Calculated properties

Crystal & Space group & System & Functional & Result \\
\hline
La$_{3}$WO$_{6}$Cl$_{3}$(10-10) & P6$_{3}$/m & - & r²SCAN+rVV10 & ionization potential 6.80 eV \\
Fe$_{3}$Pd intermetallic & Fm-3m & (110) facet & r²SCAN & γ$_{surf}$ 2.01 J/m² \\